DFT results

Task: estimate the r2SCAN result for interstitial F at the Σ3 (112)[1-10] symmetric tilt grain boundary in L12 Al3Sc (most energetically favourable site, 1 impurity atom per 1.64 nm²).
Answer: closest F-Al separation at the solute atom 1.91 angstrom, closest F-Sc separation at the solute atom 2.19 angstrom, Bader charge of solute F -1.05 e and Voronoi volume of the F solute 14.1 Å3